Simulation summary

ScSe2, neutral selenium vacancy (V(Se)) (3-fold site) in a sheet, 36 atoms per supercell; r2SCAN+D3(BJ); ionization potential (IP) 6.14 eV
monoclinic NaTaBr6 (space group C2/m), sheet, 1 monolayer; HSE06+D3; ionization potential (IP) 7.73 eV